Q: What does r2SCAN meta-GGA give for Y2Ni8SiGe (Immm)?
A: The average nearest-neighbor distance around Ge (CN = 8) is 2.413 Å.

Task: estimate the r2SCAN meta-GGA result for Nb6SnGeC2 (Amm2).
Answer: average nearest-neighbor distance around Ge (CN = 8) 2.705 Å

Q: What does r2SCAN meta-GGA give for Cu3Ga8Ge4 (C2)?
A: The average nearest-neighbor distance around Ge (CN = 8) is 2.752 Å and the average nearest-neighbor distance around Ga (CN = 8) is 2.736 Å.